DFT results

formula	symmetry	case	functional	remark	lattice thermal conductivity κ$_{L}$ at 200 K [W m⁻¹ K⁻¹]	lattice thermal conductivity κ$_{L}$ at 400 K [W m⁻¹ K⁻¹]	lattice thermal conductivity κ$_{L}$ at 600 K [W m⁻¹ K⁻¹]
wurtzite aluminium nitride	-	C substituting for Al (C$_{Al}$), direction-averaged, neutral charge state, spin S = 1/2, off-site carbon, concentration 1x10^20 cm^-3	PBEsol (partly with r2SCAN force constants) + T-matrix and Boltzmann transport	the same calculation in r2SCAN missed its lab check; leaves out scattering by the defect's spin or reorientation	277	131	88.8
diamond cubic Si	Fd-3m	In on Si's site, charge -1, no free-carrier scattering, 1e20 defects/cm³	HSE06 (partly with r2SCAN force constants) + T-matrix and Boltzmann transport	the same calculation in r2SCAN missed its lab check on dopants that give free carriers	107	60.9	43.7
cubic indium sesquioxide	-	interstitial B (B$_{i}$), 1E20 defects/cc, defect charge +3, free-carrier scattering off	PBEsol (partly with r2SCAN force constants) + T-matrix and Boltzmann transport	the same calculation in r2SCAN missed its lab check on dopants that give free carriers; the defect's scattering is probably a little low	13.5	7.19	5.15
zinc-blende boron monophosphide	F-43m	As substituting for B (As$_{B}$), electrically neutral, 1x10^20 defects/cc	HSE06 (partly with r2SCAN force constants) + T-matrix and Boltzmann transport	the same calculation in r2SCAN missed its lab check; rough, as its electronic state depends on the k-points; the force constants are rough	213	117	87.7